Computed values

hybrid DFT (HSE06) run on anatase titanium dioxide in I41/amd, (V_O + H_i) complex, most stable configuration of each charge state (remark: an unsure charge correction; the pair may not be bound; not checked against measurements) finished: E_f(strained) − E_f(unstrained) for q = +3 at EF = E_VBM, hydrostatic ΔV/V0 = +1.5% = -233 meV, formation enthalpy change of the defect in charge state +3 with +2% equibiaxial strain in the (001) plane, Fermi energy at the valence-band edge = -304 meV, strain-induced shift in formation energy for the lowest-energy defect orientation, uniaxial stress along [100], +1% strain, q = +3, EF = E_VBM = -118 meV